First-principles data

| formula | space group | case | functional | calculated energy band gap [eV] | expt. |
|---|---|---|---|---|---|
| ordered KCl0.5Br0.5 | #166 | +3% uniaxial strain along [11-20] | GW (G₀W₀@PBE) | 7.16 | - |
| β-nickel monoaluminide | - | at 4.5 GPa | r2SCAN meta-GGA | 0.00 | NiAl (CsCl structure, Pm-3m) at ambient pressure: band gap = 0 eV (metallic, no gap) |